DFT results

Compound, Symmetry, Theory, Result
Na5VCl8, Cmmm, r²SCAN+U+rVV10, "hole eff. mass (b direction) 4.3 m₀; a-axis hole mass m_h,a 6.7 m₀"
NaEuTi2O6, Pmn21, DFT-r2SCAN, "hole effective mass along the c axis 4.8 m₀; hole eff. mass (b direction) 6.8 m₀; a-axis hole mass m_h,a 15 m₀"